Calculated properties

formula	space group	method	remark	net magnetic moment μ [μB/atom]
SrScO2	Pmn21	r2SCAN meta-GGA	the magnetic order is undecided	0.00